Calculations on ordered HfSe1.5Te0.5 [P21/m] with GGA-PBE yield a calculated E_gap (HOMO-LUMO) of 0.000 eV. With HSE06+D3(BJ)-ATM, we obtain for TiPtSi [Pnma] a calculated E_gap (HOMO-LUMO) of 0.136 eV. With GGA-PBEsol, we obtain for a N atom occupying an O lattice site (site 1 of 4) in CdZnSnO4 [Pmc21] (12.5% N substitution) a calculated E_gap (HOMO-LUMO) of 0.000 eV. Calculations on a C atom occupying a N lattice site (site 5 of 6) in YSc3Al2N6 [P3m1] (5.56% C substitution) with TPSS yield a calculated E_gap (HOMO-LUMO) of 0.000 eV. Calculations on a neutral O vacancy defect (next to 1 Hf and 1 Ti) in Pb2HfTiO6 [Cm] (30 atoms/cell) with HSE06 hybrid DFT yield a calculated E_gap (HOMO-LUMO) of 1.714 eV. With DFT-LDA, we obtain for a neutral Sb vacancy defect (site 4 of 4) in B4AlNSb4 [Cm] (30 atoms/cell) a calculated E_gap (HOMO-LUMO) of 0.000 eV. With HSE06 hybrid DFT, we obtain for an As atom occupying an O lattice site (site 5 of 5) in SiO2 [C2] (substituted fraction x = 1/24) a calculated E_gap (HOMO-LUMO) of 2.578 eV, a total spin moment per cell of 1 Bohr magnetons and a maximum spin magnetic moment on a single atom of 0.409 Bohr magnetons. Calculations on a neutral Se interstitial in tetradymite-type Sb2SeTe2 [R-3m] (under +2% of biaxial strain in the (0001) plane, 35-atom cell) with PBE+D3(BJ) yield a calculated E_gap (HOMO-LUMO) of 0.000 eV. With optB88-vdW, we obtain for neutral Te on the S site in Cd3HgSTe3 [P3m1] (32 atoms/cell) a calculated E_gap (HOMO-LUMO) of 0.076 eV. Calculations on neutral Se on the S site (site 2 of 3) in Pb6S5Se [P-3m1] (36 atoms/cell) with GGA-PBEsol yield a calculated E_gap (HOMO-LUMO) of 0.157 eV. Calculations on In5AlN6 [P3m1] with GGA-PBE yield a calculated E_gap (HOMO-LUMO) of 0.189 eV. With HSE06 hybrid DFT, we obtain for a neutral Ge vacancy defect (site 2 of 7) in SnGe7Si4 [P3m1] (36 atoms/cell) (remark: doubtful: the moment doesn't fit the electron count, so bands are partly filled on this k-mesh) a calculated E_gap (HOMO-LUMO) of 0.000 eV, a total spin moment per cell of 0.999 Bohr magnetons and a maximum spin magnetic moment on a single atom of 0.141 Bohr magnetons. Calculations on a neutral Ga vacancy defect (3-fold site) in Ga2CS [P3m1] (+2% biaxial strain in the (0001) plane of the ordered structure, 36-atom supercell) with HSE06+D3(BJ) yield a calculated E_gap (HOMO-LUMO) of 1.262 eV and a maximum spin magnetic moment on a single atom of 0.139 Bohr magnetons. With r²SCAN0, we obtain for Ge substituting for As (site 2 of 5) in Al6As5Sb [P3m1] (20% Ge) a calculated E_gap (HOMO-LUMO) of 0.000 eV. Calculations on a neutral Ga vacancy defect (site 2 of 5) in InGa5P2As4 [P3m1] (36 atoms/cell) with GGA-PBE yield a calculated E_gap (HOMO-LUMO) of 0.000 eV. With GGA-PBEsol, we obtain for a Zn atom occupying an In lattice site (next to 1 As and 3 P) in ordered InP0.5As0.5 [R3m] (substituted fraction x = 1/14) a calculated E_gap (HOMO-LUMO) of 0.000 eV.